Calculated properties

compound & space group & case & method & remark & result & measured \\
\hline
orthorhombic SrPbRu$_{2}$O$_{6}$ & Imm2, No. 44 & - & DFT (PBEsol) & - & density of states within about 0.4 eV of the Fermi energy 0.578 states/eV per atom; spin polarization around the Fermi energy -23.52 %; largest local magnetic moment (spin contribution) 1.145 μB & - \\
ScYAl2N4 & P2/m & - & DFT (PBEsol) & - & mean Y-site bond distance (CN = 6) 2.297 Å & - \\
EuCaMn4P4 & P2/m & -0.8% biaxial strain in the (001) plane & DFT (PBE) & - & largest Ca–ligand distance in the first coordination shell 2.908 Å; out-of-plane strain ε$_{⊥}$ for the (001) orientation 0.471 % & - \\
In3PSb2 & I-4m2 & +0.5% biaxial strain in the (001) plane & DFT (PBE) & - & E(ε) − E(0) 0.314 meV/atom; mean in-plane stress (negative in compression) 0.305 GPa & - \\
monoclinic Ge$_{2}$Sc$_{2}$Te$_{5}$ & Cm, No. 8 & - & DFT (PBE) & doubtful & electron effective mass 0.81 m_0 & - \\
NbAs & I41md & +3.6% uniaxial strain along [001] & DFT (PBE) & doubtful: the k-mesh, or the interpolation on it, may be too coarse & lowest zone-center optical phonon frequency (negative if imaginary) 139.4 cm-1 & - \\
rhombohedral GaAlNP & R3m, No. 160 & - & PET-MAD-S 1.6 (machine-learned potential) & without LO-TO splitting & ω$_{max}$(Γ) 680 cm-1 & - \\
orthorhombic InBN$_{2}$ & Aem2, No. 39 & - & r2SCAN+rVV10 & - & electron effective mass 0.47 m_0 & - \\
tetragonal NiAg$_{2}$Zn & P4/mmm, No. 123 & - & MACE-MPA-0 (machine-learned potential) & - & lowest zone-center optical phonon frequency (negative if imaginary) 91.58 cm-1 & - \\
SnSSe & P-3m1 & +1% biaxial strain in the (0001) plane & DFT (LDA) & - & electron effective mass 0.30 m_0 & - \\
monoclinic HgZnS$_{2}$ & P2, No. 3 & uniaxial strain ∥ [001]: +2.4% & PET-OMAD-S (machine-learned potential) & - & mean atomic volume 19.8 Å³ per atom & - \\
orthorhombic Ba$_{3}$Ti$_{2}$SnO$_{9}$ & Pmm2, No. 25 & uniaxial ε_[100] = +1.6%, ε$_{⊥}$ = 0 & DFT (PBE) & - & average distance from each atom to its closest neighbor 2.142 Å; shortest Sn nearest-neighbour distance 2.071 Å; largest Sn–ligand distance in the first coordination shell 2.122 Å & - \\
monoclinic CdCrMnO$_{4}$ & C2/c, No. 15 & shear strain of +5.4% between the [100] and [010] directions & DFT (PBEsol) & - & average distance from each atom to its closest neighbor 1.962 Å; shortest O nearest-neighbour distance 1.889 Å; largest O–ligand distance in the first coordination shell 2.245 Å & - \\
AsPSe3 & C2/m & - & PBE+D3(BJ) & - & E$_{form}$ -0.06 eV/atom & - \\
monoclinic Ga$_{2}$Al$_{2}$N$_{3}$As & Pm, No. 6 & - & DFT (PBEsol) & - & mean atomic volume 13.4 Å³ per atom & - \\
rhombohedral PbHfO$_{3}$ (lead hafnate) & R3m, No. 160 & (0001) plane strained biaxially by +2%, remaining dimensions unchanged & DFT (LDA) & - & E(ε) − E(0) 12.53 meV/atom; mean in-plane stress (negative in compression) 7.180 GPa & - \\
rhombohedral Sc$_{2}$RuBiO$_{6}$ & R3, No. 146 & under biaxial strain of -0.75% in the (0001) plane & DFT (PBE) & - & lattice parameter along the a axis 5.437 Å; c-axis length 14.90 Å; density 6.475 g cm⁻³; average distance from each atom to its closest neighbor 2.076 Å; shortest Sc nearest-neighbour distance 2.048 Å; largest Sc–ligand distance in the first coordination shell 2.273 Å & - \\
tetragonal Hf$_{2}$SiN$_{4}$ & I-42d, No. 122 & - & PET-OMAD-S+D3(BJ) (machine-learned potential) & - & G$_{H}$ 89.81 GPa; polycrystalline Young's modulus (Hill) 233.9 GPa; elastic tensor component C$_{11}$ 298.2 GPa; elastic tensor component C$_{12}$ 155.1 GPa; elastic tensor component C$_{13}$ 132.2 GPa; elastic tensor component C$_{33}$ 341.8 GPa & - \\
Cs2SiCl2F4 & I4/mmm & +1% biaxial strain in the (110) plane, other dimensions held & HSE06@PBE & - & calculated lowest direct band-gap energy E$_{dir}$ 6.947 eV & - \\
tetragonal MnCoPd & I4mm, No. 107 & - & DFT (PBEsol) & - & mean atomic volume 12.5 Å³ per atom & - \\
wurtzite ZnS & P63mc & -2.4% biaxial strain in the (0001) plane & revPBE & - & calculated electronic band gap 2.38 eV & unstrained ZnS (2H, P63mc): band gap 3.91 eV (2 K, gap at Gamma) \\
tetragonal NaNbO$_{3}$ (sodium niobate) & P4mm, No. 99 & - & SevenNet-0 (machine-learned potential) & - & energy relative to the Pm-3m phase -13.06 meV/atom & - \\
tetragonal K$_{2}$TaNbO$_{6}$ & P4/mmm, No. 123 & - & DFT (PBEsol) & without LO-TO splitting & ω$_{max}$(Γ) 820 cm-1 & - \\
rhombohedral CdCl$_{2}$ (cadmium chloride) & R-3m, No. 166 & uniaxial strain ∥ [1-100]: -0.75% & PBE+D3(BJ) & - & lowest zone-center optical phonon frequency (negative if imaginary) 126.0 cm-1 & - \\